First-principles data

r2SCAN+rVV10 gives a surface Al atom (bonded to 5 O, and to O of the adsorbate; 2.1 Å below the adsorbate-free surface's top heavy atom) beside intact adsorbed CoCp(CO)2 on amorphous Al2O3 with a surface OH density of 7.2 nm⁻² (at a coverage of 0.90/nm²) (remark: one small patch, and a learned potential made the glass; the surface is metastable, as it has a lower form) a minimum Al–O bond length of 1.82 Å, an Al-O bond length (max) of 1.98 Å and an aluminum–oxygen bond distance to the adsorbate of 2.22 Å.